Simulation summary

With B2GP-PLYP-D3(BJ)//ωB97X-D3(BJ), we obtain for gaseous Ge(OMe)4 (name: tetramethoxygermane) (remark: not checked against measurements) an ionization energy without geometry relaxation of 10.36 eV, an adiabatic ionization potential of 9.58 eV, an adiabatic electron affinity EA_ad of -0.11 eV and a VDE (anion) of 1.91 eV.
Calculations on gaseous HfS (name: hafnium monosulfide) with B2GP-PLYP-D3(BJ)//ωB97X-D3(BJ) (remark: not checked against measurements) yield an ionization energy without geometry relaxation of 7.51 eV and an adiabatic ionization potential of 7.51 eV.
With PBE0-D3(BJ)//ωB97X-D3(BJ), we obtain for gaseous HfCl4(C2H4) (name: tetrachloro(ethylene)hafnium) (remark: not checked against measurements) an ionization energy without geometry relaxation of 10.45 eV, an E(neutral) − E(anion) with both at the neutral equilibrium geometry of 0.84 eV, an adiabatic electron affinity EA_ad of 2.03 eV and a VDE (anion) of 3.32 eV.
With B2GP-PLYP-D3(BJ)//ωB97X-D3(BJ), we obtain for gaseous PClBr2 (name: dibromochlorophosphine) an ionization energy without geometry relaxation of 9.93 eV.
Calculations on gaseous AlCl(OEt) (name: chloro(ethoxo)aluminium) with CCSD(T)//ωB97X-D3(BJ) (remark: not checked against measurements) yield an ionization energy without geometry relaxation of 8.50 eV, an adiabatic ionization potential of 7.22 eV, an E(neutral) − E(anion) with both at the neutral equilibrium geometry of 1.49 eV, an adiabatic electron affinity EA_ad of 1.99 eV and a VDE (anion) of 2.50 eV.
With r²SCAN-D4//ωB97X-D3(BJ), we obtain for gaseous HfO (name: hafnium monoxide) (remark: not checked against measurements) an ionization energy without geometry relaxation of 7.63 eV.
With ωB97M-V//ωB97X-D3(BJ), we obtain for gaseous ZrH3(SH) (name: trihydrido(sulfanyl)zirconium) (remark: not checked against measurements) an ionization energy without geometry relaxation of 10.41 eV, an adiabatic ionisation potential (AIP) for forming the rearranged cation of 8.09 eV, an E(neutral) − E(anion) with both at the neutral equilibrium geometry of 0.80 eV, an adiabatic electron affinity EA_ad of 1.22 eV and a VDE (anion) of 1.43 eV.
Calculations on gaseous Cu(OH)(dmap) (name: (1-dimethylamino-2-propoxo)(hydroxo)copper) with PBE0-D3(BJ)//ωB97X-D3(BJ) (remark: not checked against measurements) yield an ionization energy without geometry relaxation of 8.28 eV.
With r²SCAN-D4//ωB97X-D3(BJ), we obtain for gaseous SnCl2(SMe2) (name: dichloro(dimethyl sulfide)tin) (remark: not checked against measurements) an ionization energy without geometry relaxation of 8.62 eV, an adiabatic ionization potential of 8.32 eV, an adiabatic EA with the anion optimized to a complex of weakly interacting fragments of 1.09 eV and a VDE of the anionic complex of weakly interacting fragments of 2.06 eV.
With ωB97M-V//ωB97X-D3(BJ), we obtain for gaseous GaMe(CF3) (name: methyl(trifluoromethyl)gallium) (remark: not checked against measurements) an ionization energy without geometry relaxation of 8.15 eV, an adiabatic ionization potential of 6.99 eV, an E(neutral) − E(anion) with both at the neutral equilibrium geometry of 1.35 eV, an adiabatic electron affinity EA_ad of 1.90 eV and a VDE (anion) of 2.29 eV.
Calculations on gaseous InF3(OMe2) (name: (dimethyl ether)trifluoroindium) with ωB97M-V//ωB97X-D3(BJ) (remark: not checked against measurements) yield an ionization energy without geometry relaxation of 12.04 eV, a first adiabatic ionization energy (cation fragmented but still loosely held together) of 10.40 eV, an E(neutral) − E(anion) with both at the neutral equilibrium geometry of 0.14 eV, an adiabatic EA with the anion optimized to a complex of weakly interacting fragments of 1.58 eV and a VDE of the anionic complex of weakly interacting fragments of 3.84 eV.
Calculations on gaseous MnH(CO)3 (name: tricarbonylhydridomanganese) with B2GP-PLYP-D3(BJ)//ωB97X-D3(BJ) (remark: not checked against measurements; a ground state's spin is unsure; spin-contaminated) yield an ionization energy without geometry relaxation of 7.55 eV, an adiabatic ionization potential of 7.03 eV, an E(neutral) − E(anion) with both at the neutral equilibrium geometry of 0.71 eV and an adiabatic electron affinity EA_ad of 1.29 eV.
With B2GP-PLYP-D3(BJ)//ωB97X-D3(BJ), we obtain for gaseous B(GeH3)Cl2 (name: dichloro(germyl)borane) (remark: not checked against measurements) an ionization energy without geometry relaxation of 10.39 eV, an adiabatic ionization potential of 9.48 eV, an E(neutral) − E(anion) with both at the neutral equilibrium geometry of 0.27 eV, an adiabatic electron affinity EA_ad of 0.71 eV and a VDE (anion) of 1.37 eV.
Calculations on gaseous SiMe3(NiPr2) (name: (diisopropylamino)trimethylsilane) with PBE0-D3(BJ)//ωB97X-D3(BJ) (remark: not checked against measurements) yield an ionization energy without geometry relaxation of 7.42 eV and an adiabatic ionization potential of 7.05 eV.
With ωB97M-V//ωB97X-D3(BJ), we obtain for gaseous GeH2Et (name: ethyldihydridogermanium) (remark: not checked against measurements) an ionization energy without geometry relaxation of 7.94 eV, an adiabatic ionization potential of 7.12 eV, an E(neutral) − E(anion) with both at the neutral equilibrium geometry of 0.81 eV, an adiabatic electron affinity EA_ad of 1.48 eV and a VDE (anion) of 1.95 eV.
Calculations on gaseous POF2 (name: difluorooxophosphorus) with r²SCAN-D4//ωB97X-D3(BJ) (remark: not checked against measurements) yield an ionization energy without geometry relaxation of 11.43 eV, an adiabatic ionization potential of 10.15 eV, an E(neutral) − E(anion) with both at the neutral equilibrium geometry of 2.13 eV, an adiabatic electron affinity EA_ad of 3.00 eV and a VDE (anion) of 3.60 eV.